First-principles data

Q: What does DFT (r2SCAN) give for the (103) surface of AuTh2N2 in I4/mmm?
A: The work function is 2.68 eV.